Simulation summary

r2SCAN+rVV10 predicts that layered hexagonal (held flat) AlN with Ca on 8.33% of the cation sites and Si on 8.33% of the cation sites (clamped to the wurtzite phase's (0001) plane at -3% biaxial strain, one quasi-random Al40Ca4Si4N48 cell) has an average volume per cation of 22.05 Å³, an axial ratio c/a of 1.801 and a mean in-plane stress (tensile positive) of -14.3 GPa.
r2SCAN+rVV10 gives wurtzite-structure AlN containing 33.3 at.% zinc and 16.7 at.% tantalum relative to total cations (stress-free, Al₂₄Zn₁₆Ta₈N₄₈ SQS supercell, one configuration) an average volume per cation of 22.79 Å³, an axial ratio c/a of 1.567 and an internal parameter u averaged over the cell of 0.3882.